We ran HISS on a Ge dangling bond back-bonded to three Ge atoms near the GeO2/Ge(001) interface (0.9 Å into the Ge from interface 1, total charge +1, reaction: Ge-H + H in a bond of the channel → bare Ge + H2) (remark: one path at one site in one model; an end point may not be fully relaxed; more than one step, with one saddle converged; not checked against measurements) and found that its energy of the transition state relative to the neutral dangling bond alone, H2 in the gas and a hole at the valence edge of Ge is 1.21 eV.
When a Ge dangling bond (backed by three Ge) near the interface of HfO2 on Ge(001) (0.7 Å into the Ge from interface 2, the lower (001) face of Ge against HfO2, total charge +1, reaction: Ge-H + H in a bond of the channel → bare Ge + H2) is calculated with HISS (remark: one path at one site in one model; an end point may not be fully relaxed; may include a change elsewhere in the stack; more than one step, with one saddle converged; not checked against measurements), the energy of the transition state relative to the neutral dangling bond alone, H2 in the gas and a hole at the valence edge of Ge is 0.82 eV.
We ran HSE06 on a Ge dangling bond (backed by three Ge) near the interface of SiO2 on Ge(001) (0.7 Å into the Ge from interface 1, total charge +1, reaction: Ge-H + H on an anion → bare Ge + H2) (remark: one path at one site in one model; not checked against measurements) and found that its energy of the transition state relative to the neutral dangling bond alone, H2 in the gas and a hole at the valence edge of Ge is 0.72 eV and its energy of the final state relative to the neutral dangling bond alone, H2 in the gas and a hole at the valence edge of Ge is 0.41 eV.